Computed values

[MGGAC] Ag2Pd2Al3 (Imm2): density of states N(E) averaged over approximately E_F ± 0.4 eV = 0.299 states/eV per atom